{"compound": "ordered Na0.5Li0.5KS", "space_group": "C2, No. 5", "method": "PET-OMAD-S (machine-learned potential)", "volume [Å³/atom]": 25}
{"compound": "Al2CuMo3", "space_group": "P2/m, No. 10", "method": "r2SCAN meta-GGA", "volume [Å³/atom]": 15}
{"compound": "Sn2Eu", "space_group": "P-3m1, No. 164", "method": "r2SCAN meta-GGA", "remark": "doubtful: it relaxed to a cell whose proportions differ from the given one's by over 8%", "volume [Å³/atom]": 31}
{"compound": "InCu4Pd", "space_group": "F-43m, No. 216", "method": "r2SCAN meta-GGA", "volume [Å³/atom]": 14}
{"compound": "Mg3NSb", "space_group": "Pm-3m", "method": "GGA-PBEsol", "volume [Å³/atom]": 16}
{"compound": "In3Zr5", "space_group": "Cmmm, No. 65", "method": "PET-OMat-S (machine-learned potential)", "volume [Å³/atom]": 22}
{"compound": "Pb5Sn3Rh4", "space_group": "P-43m, No. 215", "system": "-1.2% axial strain in the [110] direction", "method": "rMS-RPBEl", "volume [Å³/atom]": 23}
{"compound": "Sc2HfZrN2O4", "space_group": "C2", "method": "r2SCAN meta-GGA", "volume [Å³/atom]": 12}